A Zn atom (bonded to 4 O at 1.97 to 2.03 Å) in amorphous 2:1:3 indium-gallium-zinc oxide (quenched, defect-free, sample ID 4) was studied in r2SCAN with semicore states (remark: such values missed their lab check; a learned potential made the glass), where its ⁶⁷Zn NQCC (C_Q) equals -4.2 MHz.
the reaction ZrHF3* → ZrF3* + H* on Al-terminated D023-ZrAl3(110) was studied in r2SCAN+rVV10//rev-vdW-DF2 (remark: this method puts whole depositions too far uphill), where its energy change of the surface reaction, each species adsorbed on its own equals 0.57 eV.
Within ωB97M-V//ωB97X-D3(BJ), the gas-phase dissociative electron attachment e⁻ + BMe2(acac) → BMe(acac)⁻ + CH3 (acac: acetylacetonato) (remark: not checked against measurements) is found to have a thermodynamic threshold energy at 0 K of 2.38 eV.
Within DD-RSH-CAM, Au at an interstitial site (Au_i) in Ge4SeS3 (P-1) (atomically ordered alloy) (remark: a lower state may be missing; spin-orbit coupling matters here, and is left out; less sure for a partly filled d or f shell; this method missed its lab check) is found to have a transition level ε(+1/−1) measured from the VBM of 1.10 eV and a transition level ε(+1/−1) measured down from the CBM of 0.47 eV.